Computed values

Q: What does a collision-limit estimate on ωB97M(2)//PBE0-D3(BJ) give for the gas-phase reaction YCl2Br → YCl2 + Br (remark: not checked against measurements)?
A: The log10 of an upper bound on the high-pressure rate constant in s⁻¹ at 200 °C is -32.7, the log10 of an upper bound on the high-pressure rate constant in s⁻¹ at 300 °C is -24.1 and the log10 of an upper bound on the high-pressure rate constant in s⁻¹ at 400 °C is -18.1.

Q: What does a collision-limit estimate on CCSD(T)//PBE0-D3(BJ) give for the gas-phase reaction SMe2 → SMe + Me (remark: not checked against measurements)?
A: The log10 of an upper bound on the high-pressure rate constant in s⁻¹ at 200 °C is -14.9, the log10 of an upper bound on the high-pressure rate constant in s⁻¹ at 300 °C is -9.1 and the log10 of an upper bound on the high-pressure rate constant in s⁻¹ at 400 °C is -5.0.

Q: What does a collision-limit estimate on ωB97M(2)//PBE0-D3(BJ) give for the gas-phase reaction BMe2(nBu) → BMe2 + nBu (remark: not checked against measurements)?
A: The log10 of an upper bound on the high-pressure rate constant in s⁻¹ at 200 °C is -26.9, the log10 of an upper bound on the high-pressure rate constant in s⁻¹ at 300 °C is -18.7 and the log10 of an upper bound on the high-pressure rate constant in s⁻¹ at 400 °C is -12.9.

Task: estimate the a collision-limit estimate on CCSD(T)//PBE0-D3(BJ) result for the gas-phase reaction ZnCl2(SMe2) → ZnCl2 + Me2S (remark: not checked against measurements).
Answer: log10 of an upper bound on the high-pressure rate constant in s⁻¹ at 200 °C 8.4, log10 of an upper bound on the high-pressure rate constant in s⁻¹ at 300 °C 9.8 and log10 of an upper bound on the high-pressure rate constant in s⁻¹ at 400 °C 10.8